At the LDA level, rock-salt VC in Fm-3m (on the lattice of VN) shows a density of states within about 0.2 eV of the Fermi energy of 0.507 states/eV per atom and a mean Fermi velocity ⟨vF⟩ of 5.056 10⁵ m/s.
According to GGA-PBE, orthorhombic Nb₃ZrSi₄ in Pmmm, No. 47 (remark: doubtful) has a density of states within about 0.2 eV of the Fermi energy of 0.487 states/eV per atom.
At the GGA-PBEsol level, monoclinic ordered PdSi₀.₂₅Ge₀.₇₅ in Pm, No. 6 shows a density of states within about 0.2 eV of the Fermi energy of 0.246 states/eV per atom.
At the GGA-PBEsol level, rhombohedral RuBiLaScO₆ in R3, No. 146 shows a density of states within about 0.2 eV of the Fermi energy of 0.419 states/eV per atom, a spin polarization ratio near the Fermi energy of -95.71 % and a maximum spin magnetic moment on a single atom of 0.745 μ_B.
At the GGA-PBEsol level, trigonal MoPtSe₄ in P3̄m1, No. 164 (remark: doubtful: the average over energy may be far from the value at the Fermi level itself, and can even change the other way) shows a density of states within about 0.2 eV of the Fermi energy of 0.263 states/eV per atom.
According to GGA-PBEsol, orthorhombic Ni₄Pt₂RuCo in Pmmm, No. 47 has a density of states within about 0.2 eV of the Fermi energy of 1.466 states/eV per atom, a spin polarization ratio near the Fermi energy of -29.05 % and a maximum spin magnetic moment on a single atom of 1.704 μ_B.
According to LAK, hexagonal CrTa₂N₃ in P6̄m2, No. 187 (4 GPa) has a density of states within about 0.2 eV of the Fermi energy of 0.462 states/eV per atom.
At the revTPSS level, hexagonal MoN in P6₃/mmc, No. 194 shows a density of states within about 0.2 eV of the Fermi energy of 0.369 states/eV per atom.
According to GGA-PBE, A7 Sb ((0001) in-plane biaxial strain of -1%) (remark: doubtful) has a density of states within about 0.2 eV of the Fermi energy of 0.083 states/eV per atom.
At the GGA-PBE level, tetragonal Pt₃Co₃Fe₂ in P4̄m2, No. 115 shows a density of states within about 0.2 eV of the Fermi energy of 0.821 states/eV per atom, a spin polarization ratio near the Fermi energy of -47.03 % and a maximum spin magnetic moment on a single atom of 2.945 μ_B.
According to rSCAN, hexagonal WAsBr in P6̄m2, No. 187 has a density of states within about 0.2 eV of the Fermi energy of 0.697 states/eV per atom.
According to LDA (VWN), tetragonal WGeSi in I4mm, No. 107 (+1.12% shear deformation between [100] and [001]) has a density of states within about 0.2 eV of the Fermi energy of 0.170 states/eV per atom and a mean Fermi velocity ⟨vF⟩ of 4.855 10⁵ m/s.
According to PW91, monoclinic ordered Zr₀.₅Hf₀.₅GeSi in C2, No. 5 has a density of states within about 0.2 eV of the Fermi energy of 0.313 states/eV per atom.
At the GGA-PBE level, orthorhombic SnIrO₄ in Cmmm, No. 65 ((100) in-plane biaxial strain of +3%) shows a density of states within about 0.2 eV of the Fermi energy of 0.482 states/eV per atom, a spin polarization ratio near the Fermi energy of -13.20 %, a maximum spin magnetic moment on a single atom of 0.337 μ_B and a mean in-plane stress σ∥ (positive = tensile) of 13.17 GPa.
At the WC level, PdAuSn8 in C222 shows a density of states within about 0.2 eV of the Fermi energy of 0.418 states/eV per atom.
According to AM05, rhombohedral CrY₂CaO₆ in R3̄, No. 148 ((0001) in-plane biaxial strain of -2%) has a density of states within about 0.2 eV of the Fermi energy of 0.562 states/eV per atom, a spin polarization ratio near the Fermi energy of 100 % and a maximum spin magnetic moment on a single atom of 1.898 μ_B.
At the GGA-PBE level, tetragonal Zr₂CN in P4/mmm, No. 123 (+2.4% equibiaxial strain in (001), other strain components zero) shows a density of states within about 0.2 eV of the Fermi energy of 0.266 states/eV per atom, a mean Fermi velocity ⟨vF⟩ of 7.698 10⁵ m/s, an E_strain of 24.58 meV per atom and a mean in-plane stress σ∥ (positive = tensile) of 12.41 GPa.
According to RPBE, NaCl-type InSb has a density of states within about 0.2 eV of the Fermi energy of 0.691 states/eV per atom and a mean Fermi velocity ⟨vF⟩ of 9.376 10⁵ m/s.
According to LAK, PbGe3 in P-4m2 (on the lattice of SnGe3) (remark: doubtful) has a density of states within about 0.2 eV of the Fermi energy of 0.059 states/eV per atom.
According to optB88-vdW, B2 RhAl in Pm3̄m, No. 221 (lattice parameters set to FeRh values) (remark: doubtful) has a density of states within about 0.2 eV of the Fermi energy of 0.284 states/eV per atom.
According to WC, cubic ordered Sn₀.₆₂₅Ge₀.₃₇₅ in P4̄3m, No. 215 (remark: doubtful) has a density of states within about 0.2 eV of the Fermi energy of 0.069 states/eV per atom.
At the GGA-PBE level, tetragonal NaSb in P4/mmm, No. 123 (lattice parameters set to NaPb values) shows a density of states within about 0.2 eV of the Fermi energy of 0.398 states/eV per atom and a mean Fermi velocity ⟨vF⟩ of 10.25 10⁵ m/s.
At the LDA level, trigonal NbHf₄ in P3̄m1, No. 164 shows a density of states within about 0.2 eV of the Fermi energy of 0.916 states/eV per atom.
At the GGA-PBEsol level, cubic InTi₃N₄ in Pm3̄m, No. 221 shows a density of states within about 0.2 eV of the Fermi energy of 0.461 states/eV per atom.